{"formula": "Zn₂SnO₄ (P₄₁₂₂) with Hf at 3.1×10²¹ cm⁻³ on 12.5% of Zn sites", "case": "neutral dopant in a periodic supercell, site coordinated by 6 O, undoped r2SCAN lattice parameters, site symmetry 1, without SOC", "xc": "TASK on r²SCAN geometries", "remark": "not checked against measurements; another form is close in energy, and other methods may prefer it", "mean position above Ev of the Hf d level in the conduction band [eV]": 6.31, "E_bottom(Hf d level in CB) − EV [eV]": 5.31, "Hf d-level top in the CB (relative to VBM) [eV]": 7.43, "filling fraction of the Hf d band within the conduction band [%]": 0.0, "proportion of the hafnium d level in the conduction band residing on hafnium [%]": 44}